First-principles data

a free-standing (100) film of 6 cation layers cut from polar orthorhombic (Pca21) ZrO2, polar axis c, with 2 NH3 taken up on each face per 26 Å² cell; HSE06 on r²SCAN+rVV10 geometries (remark: not checked against measurements; the lowest empty level may be a vacuum state; sensitive to the arrangement of H; the k-mesh can miss a band edge); electron affinity averaged over both surfaces: 0.61 eV; calculated bandgap (counting any surface states): 4.5 eV
a free-standing (111) film of 5 cation layers cut from cubic P-43m HfO2, bare, held to its symmetry; r²SCAN+rVV10 (remark: not checked against measurements; keeps its phase only while its symmetry is held; the k-mesh can miss a band edge); bulk-referenced EA on the higher-vacuum-level side of the slab: 2.83 eV; electron affinity measured from the bulk EC to the lower of the two surface vacuum levels: 2.78 eV
free-standing Hf0.5Zr0.5O2 slab (parent phase: tetragonal P42/nmc, orientation: (110), cation layers: 12), indexed on a 3.6 × 3.6 × 5.2 Å cell, Hf and Zr in alternate planes, bare; r²SCAN+rVV10 (remark: not checked against measurements; it may have no barrier to the lower form; only metastable; the k-mesh can miss a band edge); bulk-referenced EA on the higher-vacuum-level side of the slab: 3.35 eV; electron affinity measured from the bulk EC to the lower of the two surface vacuum levels: 3.15 eV